DFT results

At the HSE06 at r²SCAN's lattice level, Si on As's site next to a vacancy of As in zinc-blende GaAs (F-43m) (charge 0, C1 symmetry) shows a mean Si–Ga distance over 4 neighbors of the defect Si atom in a 64-site cell with one k-point of 2.379 angstrom.